Calculated properties

## ScBiO₄ (C2/c)
mBEEF results
electron effective mass: 0.41 m_e

## KNaC2N2 (Pmc21)
DFT (r2SCAN) results
remark: doubtful
electron effective mass: 1.92 m_e

## Ca3STe2 (I4/mmm)
MVS results
remark: doubtful
electron effective mass: 0.37 m_e

## Ga₄AlP₄Sb (Imm2)
DFT (r2SCAN) results
remark: doubtful
electron effective mass: 0.31 m_e

## Cs₂HgGeSe₄ (I4̄)
DFT (LDA) results
electron effective mass: 0.28 m_e

## BaTaNO₂ (P4mm)
MS0 results
electron effective mass: 0.52 m_e

## TeSe₃O₈ (Ama2)
PBEsol+D3(BJ) results
electron effective mass: 0.68 m_e

## In₂Ga₂STe₃ (P3m1)
r2SCAN+D4 results
electron effective mass: 0.13 m_e

## Co₄Sb₄TeSe₃ (R3)
DFT-PBEsol results
electron effective mass: 2.44 m_e

## LiScTe2 (R-3m)
DFT-PBEsol results
remark: doubtful: the gap is so narrow that the bands may be inverted
electron effective mass: 0.44 m_e

## InGa₂AlSb₄ (P4̄2m)
TASK results
electron effective mass: 0.06 m_e

## Cs₂YLuS₄ (P3̄m1)
DFT (r2SCAN) results
electron effective mass: 0.50 m_e

## AuAlSe₂O₈ (C2/m)
rMS-RPBEl results
electron effective mass: 0.67 m_e

## InAl₃AsSb₃ (P3m1)
TASK results
electron effective mass: 0.14 m_e

## ThOHF (R-3m)
rVV10 results
electron effective mass: 5.36 m_e

## InSb3STe2Se3 (Cm)
r2SCAN-L results
electron effective mass: 0.29 m_e

## LuRhH₆ (R3̄m)
SG4 results
electron effective mass: 0.47 m_e

## ordered ZnSe₀.₆₂₅Te₀.₃₇₅ (P3m1)
AK13 results
electron effective mass: 0.21 m_e

## Bi₄Se₄Br₃Cl (Cm)
TASK results
electron effective mass: 0.40 m_e

## Cs₂SrZn₂Se₄ (C2/m)
DFT-PBEsol results
electron effective mass: 0.22 m_e

## HfRuBr6 (P-31m)
TM results
electron effective mass: 1.76 m_e

## LiScRhSb (F4̄3m)
MS2 results
electron effective mass: 0.48 m_e

## Sn₂Cd₂SeTe₃ (Pm)
r2SCAN+rVV10 results
electron effective mass: 0.24 m_e

## Mg₂HgZn₂Te₅ (R3m)
DFT (LDA) results
electron effective mass: 0.08 m_e